compound	space group	case	theory	remark	result
Mg₂Ag	-	(001) film, approx. thickness 10 Å, Zn instead of the outermost Mg	PBE+D4	doubtful	density of states within about 0.2 eV of the Fermi level 0.315 states/eV per atom
monoclinic AlCu	C2/m	(001)-oriented surface, t_film = 21.6 Å	EAM (force field)	-	surface energy 1.53 J/m2